We ran transition-state theory on r²SCAN+rVV10 (no better than guessing on published processes) on the initial uptake of isopropoxodimethylaluminium after the inhibitor (dimethylamino)trimethylsilane (100 Pa; a full layer wherever it stays) on bare Cu(111) vs. a-SiO2 (4.1 OH/nm²) (precursor pressure at the surface 10 Pa) (remark: this method missed its lab check on sticking probabilities; first steps on ideal surfaces, not a film's selectivity; one patch of a glass that a learned potential made; the reference surface relaxed to a lower form; the slab has a lower form; this approach missed its lab check on selectivity; uptake on Cu(111) may be too high; uptake on SiO2 is rough) and found that its log10 of the uptake rate on Cu(111) over that on SiO2 (150 °C) is 9.7 and its log10 of the uptake rate on Cu(111) over that on SiO2 (250 °C) is 9.5.